DFT results

1. dissociation of adsorbed Ru(cyclo[CCHCHCHCH])(C₂H₅)(CO)₂ into Ru(C₂H₅)(CO)₂* and cyclo[CCHCHCHCH]* on Ru(0001): rev-vdW-DF2 (remark: this method puts whole depositions too far uphill; a ligand is bound by another atom than usual) reaction energy (each species adsorbed separately) 0.67 eV
2. bare Mo(110) surface, reaction GaCl3 → GaCl2* + Cl* at a full inhibitor layer of aniline (bound by aniline → C6H6N* + ½ H2; 2.6 per nm²), A = 1.54 nm² per cell: r2SCAN+rVV10 (remark: not checked against measurements; the inhibitors move aside, over an unknown barrier) reaction energy (from the separated reactants to the adsorbed products) -1.05 eV
3. splitting of CHCHCCO* into co-products C₂H₂* and CCO* on the (111) face of copper: optB88-vdW//rev-vdW-DF2 (remark: not checked against measurements) reaction energy (each species adsorbed separately) 0.26 eV
4. Ir(111) with its terrace covered by 5.9 Cl per nm², etch step *IrCl3 + *Cl → IrCl4(g) (the Ir is an adatom, and takes Cl from the terrace), surface area of 1.02 nm² per cell: RPBE//r2SCAN+rVV10 (remark: not checked against measurements) reaction energy (to the adsorbed products, before desorption) 0.58 eV, reaction energy (to the adsorbed product in its lowest form found) 0.30 eV
5. Si(100)-2×1:H, with a single H on every dimer atom, reaction Si-H* + Ru(C6H6)(chd) → Si-Ru(C6H6)(chd·H)* (Ru(C6H6)(chd) = (benzene)(1,3-cyclohexadiene)ruthenium), A = 1.18 nm² per cell: rev-vdW-DF2//r2SCAN+rVV10 (remark: not checked against measurements) reaction energy (from the separated reactants to the adsorbed products) -0.60 eV
6. SiHF* → SiF* + H* on Rh(211): optB88-vdW//rev-vdW-DF2 (remark: not checked against measurements) reaction energy (each species adsorbed separately) -1.21 eV
7. amorphous SiO₂ slab with 4.1 Si-bound CH₃ groups per nm² of surface, etch step (*O)3Si(CH3) + H2O(g) → (*O)3Si(OH) + CH4(g) (H2O replacing CH3), reaction site: Si, initial bonds to O: 1.61, 1.64 and 1.66 Å, to C: 1.84 Å, bond broken: 1.84 Å, cell area: 1.45 nm²: r2SCAN+rVV10 (remark: not checked against measurements; may include the release of crowding strain; one patch of a glass that a learned potential made; one site of one small amorphous model) reaction energy (from the separated reactants to the separated products) -1.25 eV, reaction energy (from the separated reactants to the adsorbed products, before desorption) -1.37 eV, desorption energy of the gaseous product 0.12 eV
8. the reaction Mo(OH)* → Mo* + OH* on Mo/N-terminated β-Mo2N(001): rev-vdW-DF2 (remark: this method puts whole depositions too far uphill) reaction energy (each species adsorbed separately) 0.71 eV